Relaxed structures from a DFT study of interstitial V at the Frank partial of interstitial type in Si (Fd-3m)

They can include metastable forms and reference structures, such as a clean host or a free molecule. Learned potentials proposed many of the starting structures, and made any amorphous part.

The defect in the dipole's cell (Si624V, charge +3, net moment 2.2 μB), relaxed in r2SCAN:
625
Lattice="20.0514 -20.3168 -0.0005 20.2121 20.3168 -0.0013 0 0 15.3992" pbc="T T T"
Si 25.362 -12.385 0.024
Si 18.648 -9.751 0.019
Si 14.113 -9.164 0.005
Si 20.897 -9.004 0.041
Si 14.133 -6.772 0.043
Si 25.555 6.787 0.041
Si 18.797 9.017 0.04
Si 25.577 9.179 0.002
Si 21.045 9.766 0.018
Si 14.332 12.395 0.025
Si 25.372 -10.04 0.061
Si 27.658 -9.514 0.104
Si 27.65 -7.13 0.12
Si 20.919 -6.653 0.08
Si 29.916 -6.553 0.133
Si 23.198 -5.966 0.101
Si 16.367 -5.898 0.068
Si 23.239 -3.59 0.14
Si 16.38 -3.518 0.118
Si 11.801 -2.814 0.12
Si 18.657 -2.737 0.129
Si 21.031 2.75 0.128
Si 27.884 2.83 0.118
Si 23.308 3.532 0.117
Si 16.45 3.603 0.14
Si 23.323 5.912 0.066
Si 16.492 5.978 0.101
Si 9.775 6.563 0.133
Si 18.771 6.666 0.079
Si 12.041 7.141 0.12
Si 12.034 9.525 0.104
Si 14.32 10.05 0.06
Si 29.926 -4.153 0.179
Si 25.525 -2.882 0.168
Si 18.707 -0.366 0.192
Si 20.982 0.379 0.192
Si 14.164 2.894 0.168
Si 9.762 4.164 0.179
Si 25.511 -0.461 0.278
Si 14.176 0.473 0.278
Si 11.916 -0.298 0.424
Si 27.77 0.313 0.426
Si 8.309 -1.344 1.474
Si 31.404 1.362 1.477
Si 6.022 -1.137 1.599
Si 33.69 1.135 1.627
Si 19.772 -19.154 1.746
Si 35.833 -1.948 1.734
Si 33.726 -1.123 1.667
Si 5.969 1.126 1.661
Si 3.862 1.962 1.741
Si 22.091 18.345 1.727
Si 19.94 19.152 1.747
Si 17.569 -15.959 1.845
Si 6.389 -4.772 1.841
Si 8.507 -3.642 1.841
Si 37.852 2.019 1.802
Si 31.187 3.656 1.839
Si 33.308 4.776 1.836
Si 22.136 16.003 1.834
Si 24.124 -16.053 1.872
Si 19.771 -15.189 1.857
Si 13.084 -13.209 1.864
Si 26.443 -13.244 1.948
Si 19.758 -12.858 1.9
Si 15.262 -12.225 1.89
Si 21.993 -12.135 1.922
Si 15.272 -9.868 1.927
Si 10.805 -9.578 1.892
Si 17.5 -9.014 1.948
Si 10.857 -7.197 1.889
Si 33.327 -4.735 1.901
Si 35.624 -4.252 1.87
Si 6.37 4.745 1.902
Si 28.832 7.211 1.887
Si 22.192 9.029 1.946
Si 28.884 9.591 1.89
Si 24.419 9.886 1.925
Si 17.707 12.147 1.923
Si 24.431 12.242 1.887
Si 19.94 12.878 1.896
Si 26.613 13.218 1.867
Si 13.249 13.254 1.948
Si 19.942 15.211 1.855
Si 28.737 -10.435 2.032
Si 22.01 -9.8 1.963
Si 24.286 -9.175 1.988
Si 30.995 -7.49 2.043
Si 24.304 -6.812 2.023
Si 17.517 -6.653 1.989
Si 26.585 -6.196 2.048
Si 12.977 -6.033 1.972
Si 19.778 -5.879 2.008
Si 12.968 -3.596 2.035
Si 19.809 -3.515 2.049
Si 24.461 2.75 2.049
Si 19.879 3.529 2.049
Si 26.719 3.612 2.035
Si 19.912 5.892 2.008
Si 26.712 6.048 1.969
Si 13.106 6.207 2.048
Si 22.173 6.667 1.988
Si 15.387 6.824 2.022
Si 8.697 7.501 2.043
Si 15.407 9.187 1.987
Si 17.684 9.812 1.962
Si 10.954 10.445 2.032
Si 26.618 -3.788 2.083
Si 28.896 -3.144 2.138
Si 22.097 -2.785 2.068
Si 15.227 -2.737 2.05
Si 22.121 -0.409 2.124
Si 17.568 0.422 2.124
Si 17.592 2.798 2.068
Si 10.793 3.156 2.138
Si 13.072 3.8 2.083
Si 15.303 -0.341 2.176
Si 24.386 0.355 2.177
Si 28.811 -0.704 2.421
Si 10.883 0.718 2.422
Si 8.835 -0.075 3.338
Si 30.862 0.086 3.333
Si 5.04 -1.928 3.543
Si 32.523 -1.589 3.584
Si 2.883 -1.16 3.644
Si 7.167 1.595 3.58
Si 34.661 1.949 3.566
Si 20.772 -18.336 3.682
Si 36.851 -1.152 3.656
Si 2.857 1.155 3.662
Si 36.804 1.159 3.668
Si 18.935 18.345 3.678
Si 20.839 -15.993 3.777
Si 23.056 -15.255 3.799
Si 16.464 -15.213 3.775
Si 16.431 -12.893 3.812
Si 23.08 -12.94 3.844
Si 18.645 -12.091 3.829
Si 11.955 -10.236 3.816
Si 9.709 -6.546 3.805
Si 5.186 -4.219 3.756
Si 9.732 -4.154 3.789
Si 32.242 -3.878 3.822
Si 7.447 3.884 3.823
Si 29.959 4.167 3.787
Si 34.511 4.238 3.756
Si 29.983 6.558 3.801
Si 32.119 7.713 3.794
Si 27.737 10.246 3.817
Si 21.052 12.109 3.825
Si 27.786 12.611 3.796
Si 23.264 12.917 3.807
Si 16.613 12.953 3.841
Si 23.23 15.239 3.766
Si 16.646 15.268 3.798
Si 18.863 16.004 3.774
Si 25.361 -12.386 3.873
Si 25.371 -10.041 3.911
Si 18.648 -9.751 3.87
Si 14.113 -9.164 3.854
Si 20.897 -9.003 3.891
Si 14.133 -6.772 3.893
Si 20.919 -6.653 3.93
Si 16.366 -5.898 3.918
Si 23.323 5.912 3.916
Si 18.771 6.667 3.929
Si 25.556 6.787 3.891
Si 18.797 9.017 3.89
Si 25.577 9.179 3.852
Si 21.044 9.768 3.867
Si 14.32 10.051 3.91
Si 14.333 12.396 3.873
Si 27.657 -9.515 3.953
Si 27.649 -7.132 3.969
Si 29.914 -6.554 3.982
Si 23.198 -5.966 3.951
Si 29.928 -4.155 4.027
Si 23.239 -3.59 3.99
Si 16.38 -3.518 3.968
Si 25.525 -2.881 4.017
Si 11.801 -2.816 3.971
Si 18.657 -2.737 3.978
Si 18.707 -0.366 4.041
Si 20.981 0.379 4.041
Si 21.031 2.75 3.978
Si 27.889 2.829 3.967
Si 14.164 2.894 4.018
Si 23.308 3.533 3.967
Si 16.45 3.603 3.99
Si 9.762 4.163 4.029
Si 16.492 5.979 3.951
Si 9.774 6.563 3.983
Si 12.041 7.141 3.97
Si 12.034 9.525 3.954
Si 25.515 -0.46 4.128
Si 14.176 0.473 4.128
Si 11.916 -0.298 4.274
Si 27.775 0.312 4.273
Si 8.302 -1.344 5.323
Si 31.387 1.359 5.32
Si 6.014 -1.137 5.447
Si 33.737 -1.114 5.503
Si 5.964 1.126 5.509
Si 33.671 1.147 5.46
Si 19.761 -19.149 5.601
Si 35.841 -1.955 5.579
Si 3.854 1.961 5.587
Si 37.833 1.991 5.578
Si 22.094 18.346 5.58
Si 19.948 19.157 5.597
Si 24.123 -16.054 5.721
Si 17.567 -15.986 5.685
Si 19.762 -15.194 5.704
Si 13.08 -13.204 5.718
Si 19.757 -12.863 5.749
Si 15.26 -12.223 5.738
Si 10.808 -9.583 5.742
Si 10.859 -7.201 5.739
Si 6.388 -4.772 5.69
Si 33.326 -4.737 5.748
Si 35.622 -4.255 5.717
Si 8.505 -3.641 5.69
Si 31.185 3.654 5.688
Si 33.302 4.787 5.687
Si 28.834 7.21 5.736
Si 28.885 9.59 5.74
Si 24.43 12.243 5.736
Si 19.94 12.878 5.746
Si 26.613 13.218 5.716
Si 19.941 15.209 5.702
Si 22.135 16.004 5.684
Si 26.442 -13.245 5.798
Si 21.992 -12.136 5.771
Si 15.271 -9.867 5.777
Si 22.009 -9.801 5.812
Si 24.285 -9.176 5.837
Si 17.5 -9.014 5.798
Si 17.517 -6.653 5.839
Si 12.977 -6.034 5.822
Si 6.369 4.744 5.751
Si 26.713 6.048 5.819
Si 22.173 6.668 5.837
Si 22.192 9.03 5.796
Si 15.407 9.189 5.837
Si 17.683 9.816 5.811
Si 24.419 9.886 5.774
Si 17.705 12.152 5.769
Si 13.248 13.254 5.796
Si 28.736 -10.436 5.882
Si 30.994 -7.491 5.891
Si 24.303 -6.813 5.872
Si 26.584 -6.196 5.897
Si 19.778 -5.878 5.858
Si 26.618 -3.788 5.932
Si 12.968 -3.597 5.886
Si 19.809 -3.515 5.899
Si 22.096 -2.785 5.917
Si 15.227 -2.737 5.9
Si 17.592 2.798 5.918
Si 24.462 2.75 5.898
Si 19.879 3.529 5.899
Si 26.72 3.612 5.882
Si 13.072 3.8 5.933
Si 19.912 5.892 5.857
Si 13.106 6.207 5.898
Si 15.387 6.825 5.872
Si 8.696 7.499 5.893
Si 10.953 10.444 5.882
Si 28.896 -3.145 5.985
Si 22.119 -0.409 5.972
Si 15.303 -0.342 6.026
Si 17.569 0.422 5.973
Si 24.383 0.355 6.023
Si 10.793 3.156 5.987
Si 28.809 -0.705 6.273
Si 10.882 0.717 6.272
Si 8.832 -0.074 7.185
Si 30.862 0.087 7.182
Si 5.04 -1.928 7.396
Si 32.523 -1.589 7.412
Si 7.164 1.595 7.428
Si 34.654 1.946 7.405
Si 20.778 -18.336 7.525
Si 2.884 -1.159 7.497
Si 36.85 -1.151 7.5
Si 2.862 1.155 7.515
Si 36.8 1.159 7.465
Si 18.934 18.346 7.524
Si 20.839 -15.993 7.623
Si 23.056 -15.254 7.649
Si 16.463 -15.216 7.608
Si 5.186 -4.219 7.606
Si 9.732 -4.154 7.637
Si 29.957 4.167 7.634
Si 34.51 4.235 7.601
Si 32.12 7.713 7.649
Si 27.786 12.612 7.645
Si 23.23 15.239 7.614
Si 16.646 15.267 7.643
Si 18.863 16.004 7.621
Si 16.431 -12.894 7.657
Si 23.08 -12.94 7.693
Si 25.361 -12.386 7.723
Si 18.645 -12.092 7.676
Si 11.955 -10.237 7.671
Si 18.648 -9.751 7.719
Si 14.113 -9.164 7.705
Si 20.896 -9.004 7.74
Si 14.133 -6.772 7.744
Si 9.709 -6.546 7.653
Si 32.241 -3.876 7.667
Si 7.447 3.884 7.673
Si 29.982 6.558 7.652
Si 25.556 6.787 7.74
Si 18.796 9.018 7.738
Si 25.577 9.179 7.702
Si 21.044 9.768 7.718
Si 27.737 10.246 7.666
Si 21.052 12.108 7.675
Si 14.332 12.397 7.721
Si 23.264 12.917 7.657
Si 16.613 12.952 7.691
Si 25.371 -10.042 7.76
Si 27.657 -9.516 7.803
Si 27.648 -7.133 7.819
Si 20.919 -6.654 7.779
Si 29.914 -6.556 7.83
Si 23.197 -5.967 7.8
Si 16.366 -5.898 7.768
Si 23.238 -3.591 7.839
Si 16.38 -3.518 7.818
Si 11.801 -2.815 7.82
Si 18.657 -2.737 7.828
Si 21.031 2.75 7.827
Si 27.886 2.83 7.816
Si 23.308 3.532 7.816
Si 16.45 3.603 7.84
Si 23.323 5.912 7.766
Si 16.492 5.979 7.8
Si 9.774 6.562 7.833
Si 18.771 6.667 7.779
Si 12.041 7.141 7.82
Si 12.033 9.525 7.803
Si 14.32 10.052 7.76
Si 29.928 -4.157 7.874
Si 25.523 -2.883 7.865
Si 18.707 -0.366 7.891
Si 20.982 0.379 7.89
Si 14.164 2.894 7.867
Si 9.761 4.163 7.878
Si 25.506 -0.461 7.975
Si 14.176 0.473 7.978
Si 11.916 -0.297 8.123
Si 27.761 0.313 8.114
Si 8.308 -1.343 9.172
Si 31.402 1.363 9.169
Si 6.021 -1.137 9.296
Si 33.722 -1.124 9.34
Si 33.693 1.134 9.313
Si 37.863 2.022 9.341
Si 35.83 -1.948 9.421
Si 5.967 1.126 9.361
Si 3.859 1.962 9.438
Si 22.093 18.345 9.434
Si 19.941 19.153 9.445
Si 19.779 -19.153 9.451
Si 17.568 -15.961 9.528
Si 6.389 -4.772 9.539
Si 8.507 -3.641 9.539
Si 31.184 3.656 9.536
Si 33.306 4.773 9.537
Si 19.942 15.21 9.549
Si 22.136 16.003 9.534
Si 24.124 -16.053 9.57
Si 19.77 -15.19 9.552
Si 13.084 -13.212 9.573
Si 26.443 -13.244 9.648
Si 19.757 -12.86 9.597
Si 15.262 -12.227 9.587
Si 21.993 -12.136 9.621
Si 15.272 -9.87 9.626
Si 10.805 -9.577 9.591
Si 17.5 -9.015 9.647
Si 10.857 -7.197 9.588
Si 33.327 -4.733 9.594
Si 35.624 -4.252 9.565
Si 6.369 4.745 9.601
Si 28.831 7.212 9.584
Si 22.192 9.029 9.645
Si 28.884 9.592 9.591
Si 24.42 9.886 9.623
Si 17.706 12.149 9.616
Si 24.431 12.242 9.585
Si 19.94 12.878 9.597
Si 26.613 13.218 9.565
Si 13.249 13.256 9.645
Si 28.737 -10.435 9.732
Si 22.009 -9.801 9.662
Si 24.284 -9.177 9.687
Si 30.995 -7.49 9.74
Si 24.302 -6.814 9.722
Si 17.516 -6.654 9.689
Si 26.582 -6.199 9.747
Si 12.977 -6.032 9.671
Si 19.778 -5.879 9.708
Si 12.968 -3.596 9.735
Si 19.809 -3.516 9.749
Si 15.227 -2.737 9.75
Si 24.46 2.75 9.748
Si 19.879 3.529 9.748
Si 26.718 3.612 9.73
Si 19.912 5.892 9.706
Si 26.711 6.049 9.669
Si 13.106 6.207 9.748
Si 22.173 6.667 9.687
Si 15.387 6.825 9.722
Si 8.697 7.5 9.743
Si 15.407 9.188 9.686
Si 17.683 9.813 9.661
Si 10.955 10.445 9.731
Si 26.612 -3.792 9.781
Si 28.89 -3.152 9.831
Si 22.096 -2.785 9.767
Si 22.119 -0.409 9.823
Si 17.568 0.422 9.823
Si 17.592 2.798 9.767
Si 10.793 3.156 9.837
Si 13.072 3.8 9.783
Si 15.303 -0.341 9.876
Si 24.384 0.355 9.874
Si 28.782 -0.714 10.105
Si 10.883 0.718 10.122
Si 8.835 -0.074 11.036
Si 30.829 0.07 10.997
Si 5.047 -1.929 11.243
Si 32.51 -1.583 11.251
Si 2.892 -1.159 11.344
Si 36.857 -1.151 11.333
Si 36.898 1.219 11.256
Si 7.167 1.595 11.279
Si 34.662 1.939 11.268
Si 20.779 -18.331 11.378
Si 2.863 1.156 11.365
Si 18.945 18.347 11.388
Si 20.84 -15.99 11.473
Si 23.058 -15.254 11.499
Si 16.466 -15.218 11.464
Si 16.431 -12.895 11.508
Si 23.081 -12.939 11.543
Si 18.646 -12.093 11.527
Si 11.954 -10.231 11.518
Si 9.708 -6.544 11.503
Si 5.187 -4.22 11.455
Si 9.731 -4.152 11.488
Si 32.242 -3.876 11.516
Si 7.447 3.884 11.522
Si 29.953 4.172 11.479
Si 34.514 4.231 11.461
Si 29.98 6.563 11.501
Si 32.117 7.719 11.494
Si 27.736 10.247 11.516
Si 21.053 12.107 11.524
Si 27.786 12.612 11.495
Si 16.614 12.944 11.541
Si 23.265 12.915 11.507
Si 23.232 15.237 11.463
Si 16.655 15.26 11.48
Si 18.868 16.002 11.474
Si 25.362 -12.385 11.573
Si 25.371 -10.041 11.61
Si 18.648 -9.752 11.569
Si 14.114 -9.164 11.554
Si 20.896 -9.005 11.59
Si 14.133 -6.772 11.593
Si 20.918 -6.654 11.63
Si 16.367 -5.898 11.617
Si 23.323 5.912 11.616
Si 16.493 5.978 11.65
Si 18.771 6.666 11.628
Si 25.555 6.788 11.59
Si 18.797 9.017 11.588
Si 25.577 9.179 11.552
Si 21.045 9.766 11.567
Si 14.32 10.051 11.609
Si 14.332 12.395 11.569
Si 27.657 -9.514 11.653
Si 27.649 -7.131 11.669
Si 29.915 -6.554 11.679
Si 23.197 -5.967 11.65
Si 29.927 -4.154 11.724
Si 23.237 -3.591 11.689
Si 16.38 -3.518 11.668
Si 25.523 -2.883 11.716
Si 11.801 -2.814 11.67
Si 18.657 -2.737 11.678
Si 18.707 -0.366 11.741
Si 20.981 0.379 11.741
Si 21.031 2.75 11.677
Si 27.883 2.83 11.666
Si 14.164 2.894 11.717
Si 23.307 3.532 11.666
Si 16.45 3.603 11.69
Si 9.762 4.164 11.728
Si 9.775 6.563 11.683
Si 12.041 7.141 11.67
Si 12.034 9.525 11.653
Si 25.508 -0.462 11.828
Si 14.176 0.473 11.828
Si 11.916 -0.297 11.974
Si 27.767 0.31 11.968
Si 8.308 -1.343 13.023
Si 31.247 1.346 12.999
Si 6.021 -1.137 13.148
Si 33.687 -1.144 13.194
V 35.784 0.417 13.244
Si 5.968 1.126 13.21
Si 33.509 1.195 13.159
Si 19.792 -19.155 13.306
Si 35.821 -2.037 13.265
Si 3.86 1.962 13.289
Si 37.877 2.02 13.282
Si 22.11 18.342 13.28
Si 19.965 19.155 13.297
Si 24.125 -16.053 13.421
Si 17.565 -15.965 13.387
Si 19.769 -15.196 13.404
Si 13.077 -13.199 13.417
Si 19.756 -12.863 13.448
Si 15.262 -12.227 13.437
Si 10.806 -9.577 13.441
Si 10.857 -7.196 13.438
Si 6.389 -4.772 13.39
Si 33.307 -4.741 13.448
Si 35.618 -4.329 13.424
Si 8.506 -3.641 13.39
Si 31.174 3.663 13.387
Si 33.301 4.787 13.385
Si 28.831 7.212 13.436
Si 28.884 9.592 13.44
Si 24.431 12.242 13.436
Si 19.943 12.875 13.446
Si 26.613 13.219 13.416
Si 19.945 15.207 13.402
Si 22.139 16.001 13.384
Si 26.443 -13.244 13.497
Si 21.992 -12.137 13.471
Si 15.271 -9.869 13.476
Si 22.009 -9.802 13.512
Si 24.285 -9.176 13.537
Si 17.5 -9.015 13.497
Si 17.516 -6.653 13.538
Si 12.977 -6.032 13.521
Si 6.37 4.745 13.451
Si 26.711 6.048 13.519
Si 22.173 6.667 13.537
Si 22.192 9.028 13.496
Si 15.408 9.188 13.536
Si 17.684 9.812 13.511
Si 24.419 9.886 13.474
Si 17.708 12.148 13.469
Si 13.248 13.246 13.496
Si 28.737 -10.435 13.581
Si 30.992 -7.49 13.591
Si 24.303 -6.813 13.572
Si 26.584 -6.197 13.597
Si 19.778 -5.879 13.558
Si 26.615 -3.789 13.632
Si 12.968 -3.596 13.585
Si 19.809 -3.516 13.599
Si 22.096 -2.785 13.617
Si 15.227 -2.737 13.6
Si 17.592 2.798 13.617
Si 24.46 2.75 13.598
Si 19.879 3.528 13.598
Si 26.718 3.612 13.582
Si 13.072 3.8 13.633
Si 19.912 5.891 13.557
Si 13.106 6.207 13.598
Si 15.387 6.824 13.572
Si 8.697 7.501 13.593
Si 10.954 10.444 13.581
Si 28.896 -3.149 13.685
Si 22.119 -0.409 13.673
Si 15.303 -0.341 13.726
Si 17.569 0.422 13.673
Si 24.384 0.355 13.726
Si 10.793 3.156 13.687
Si 28.798 -0.711 13.974
Si 10.883 0.718 13.971
Si 8.835 -0.075 14.886
Si 30.85 0.079 14.903
Si 5.047 -1.929 15.095
Si 32.525 -1.587 15.14
Si 7.167 1.595 15.129
Si 34.624 1.946 15.107
Si 20.786 -18.331 15.235
Si 2.892 -1.159 15.198
Si 36.854 -1.148 15.212
Si 2.868 1.155 15.216
Si 18.942 18.347 15.212
Si 20.841 -15.99 15.327
Si 23.059 -15.253 15.349
Si 16.471 -15.213 15.32
Si 5.187 -4.22 15.306
Si 9.732 -4.153 15.338
Si 36.866 1.211 15.273
Si 29.954 4.167 15.341
Si 34.518 4.24 15.293
Si 32.117 7.718 15.347
Si 27.786 12.612 15.345
Si 23.232 15.237 15.316
Si 18.868 16.003 15.321
Si 16.431 -12.891 15.36
Si 23.082 -12.939 15.393
Si 18.647 -12.092 15.377
Si 11.954 -10.232 15.367
Si 9.708 -6.545 15.353
Si 32.242 -3.878 15.373
Si 7.447 3.884 15.372
Si 29.981 6.56 15.35
Si 27.736 10.247 15.366
Si 21.053 12.107 15.376
Si 16.615 12.94 15.393
Si 23.265 12.915 15.357
Si 16.657 15.256 15.365
